DFT results

1. PdNb2Te6, Sn_Nb in a sheet, 1 in every 6 substituted: r2SCAN length of lattice vector a 3.701 angstrom, lattice parameter b 20.35 angstrom, distance between the outermost atomic planes 4.473 angstrom, avg. dopant–NN distance (7 neighbors) 3.079 angstrom, relative variation of the area per atom 3.088 %
2. Zr5Co2Ga (I4/mcm, tetragonal), Sn_Ga, 1 in every 4 substituted: PBEsol substitutional energy -0.10 eV
3. chalcopyrite zinc tin diphosphide, Mo_Zn, 1 in every 8 substituted: r2SCAN length of lattice vector a 5.658 angstrom, c-axis lattice parameter 11.33 angstrom, avg. dopant–NN distance (4 neighbors) 2.333 angstrom, relative change in mean atomic volume 0.459 %
4. chalcopyrite-type zinc germanium diphosphide, Nb_Zn, 1 in every 8 substituted: HSE06 calculated energy of the lowest unoccupied state relative to the highest occupied state 0.000 eV, largest on-site spin moment 0.812 μ_B